First-principles data

Task: estimate the rev-vdW-DF2 result for La2Pd2GeAs (P-6m2) (pressure: 4 GPa).
Answer: cell volume per atom 22.1 Å³/atom

Q: What does PET-OMat-S (machine-learned potential) give for Hf3Ru2Cu (P4/mmm)?
A: The compression modulus is 165 GPa.

Q: What does HSE give for Zn2ScPd2 (C2/m) (on the lattice of Mg2ScPd2)?
A: The calculated E_g is 0.00 eV.

Task: estimate the GGA-PBEsol result for In2SnS (R-3m).
Answer: ΔE_f -0.19 eV per atom

Task: estimate the GGA-PBEsol result for AgBa2ReO6 (Fm-3m).
Answer: ΔE_f -2.03 eV per atom

Task: estimate the HISS+SOC result for SrPtP (P63/mmc).
Answer: calculated E_g 0.00 eV

Task: estimate the r²SCAN result for Nb2Ta2GeSi (P4mm) (remark: without LO-TO splitting).
Answer: top zone-centre optical mode 383 cm-1

Q: What does r²SCAN give for InGaTe (P3m1) ([0001] axis strained uniaxially by -1%)?
A: The unit-cell parameter a is 4.248 Å, the lattice constant c is 5.272 Å, the calculated density is 6.292 g/cc, the ⟨d_NN⟩ is 2.944 Å, the shortest bond length from In to its first coordination sphere is 2.995 Å and the maximum distance from In to its first-shell neighbors is 3.146 Å.

Task: estimate the GGA-PBEsol result for AgGaSe2O8 (C2/m) ((001)-plane biaxial strain: -3%).
Answer: lowest ω_opt(Γ) (< 0 if imaginary) 34.88 cm-1, direction-averaged optical dielectric constant 3.752 and polarization-averaged long-wavelength refractive index 1.937

Task: estimate the LDA result for BaCuZnAs2 (I-4m2).
Answer: density of states within about 0.2 eV of the Fermi energy 0.402 states/eV per atom

Q: What does r²SCAN give for YZr2Al (P4/mmm)?
A: The calculated density is 5.468 g/cc, the ⟨d_NN⟩ is 3.175 Å, the unit-cell parameter a is 4.494 Å, the lattice constant c is 4.485 Å and the ⟨d_NN⟩ (Y site, 12-fold coordination) is 3.176 Å.

Q: What does r²SCAN give for Hf2Zr2TiCrN6 (C2) (remark: not the ground state)?
A: The density of states within about 0.4 eV of the Fermi energy is 0.326 states/eV per atom, the spin polarisation in the vicinity of the Fermi level is 9.12 %, the largest normal-mode wavenumber at the simulation cell's Brillouin-zone center is 597.4 cm-1, the largest local spin magnetic moment μ_spin is 2.385 Bohr magnetons and the ΔE_mix vs. Imm2 HfZrTiN3 and Imm2 HfZrCrN3 is 16.28 meV atom⁻¹.

Q: What does SCAN give for Ti2MnB6 (R-3m)?
A: The magnetic moment per atom is 0.34 μB/atom.

Task: estimate the r2SCAN+D3(BJ) result for YLu2F3Br6 (C2/m) ([001] axis strained uniaxially by +0.5%) (remark: without LO-TO splitting).
Answer: top zone-centre optical mode 521 cm-1

Task: estimate the r²SCAN result for PdNi2Al (P4/mmm) ([001] axis strained uniaxially by -1.5%).
Answer: average Poisson strain 0.572 %

Task: estimate the PET-OMat-S (machine-learned potential) result for Cs2AuScH6 (Cm).
Answer: cell volume per atom 22.9 Å³/atom